{"compound": "Ga4As2O9", "space_group": "Pmna, No. 53", "method": "DFT-HSE06", "calculated band gap [eV]": 4.19}
{"compound": "Zr2WOs3(10-17)", "space_group": "R-3m, No. 166", "method": "DFT-r2SCAN", "surface energy [J/m²]": 2.87}
{"compound": "Mn4BSb2", "space_group": "I4/mcm, No. 140", "method": "DFT-r2SCAN", "bulk modulus [GPa]": 54}
{"compound": "HfTi2Ga", "space_group": "P-3m1, No. 164", "method": "DFT-r2SCAN", "volume [Å³ per atom]": 17.6}
{"compound": "LaSi2", "space_group": "P42/mmc, No. 131", "method": "DFT-r2SCAN", "formation energy [eV per atom]": -0.69, "observed": "LaSi2 (I41/amd): formation enthalpy -44.4 kcal/mol (298 K)"}
{"compound": "WTeSe", "space_group": "Pnnm, No. 58", "method": "r2SCAN+rVV10", "formation energy [eV per atom]": -0.34}
{"compound": "AuBe7Si", "space_group": "P-3m1, No. 164", "method": "DFT-r2SCAN", "formation energy [eV per atom]": 0.12}
{"compound": "Sr3Ag2As3", "space_group": "Cmcm", "system": "neutral Sr vacancy", "method": "DFT-r2SCAN", "change of the net moment by a vacancy [μB]": 0.00}